Simulation summary

| crystal | case | theory | remark | energy relative to the polar orthorhombic Pca2_1 film [meV per formula unit] |
|---|---|---|---|---|
| orthorhombic antipolar ZrO$_{2}$ (space group No. 61, Pbca) containing titanium on 6.25% of its cation sites | clamped to the polar phase's (111) plane at +1% biaxial strain, in its own lowest orientation, one quasi-random Zr30Ti2O64 cell | DFT-PBEsol | not checked against measurements | 0.5 |